DFT results

[r²SCAN] Ga2Al2NAs3 in P3m1: volume = 19.5 Å³ per atom
[BLYP] Ge3SeTe2 in P3m1, #156 (remark: doubtful: it relaxed to a cell whose proportions differ from the given one's by over 8%): volume = 32.0 Å³ per atom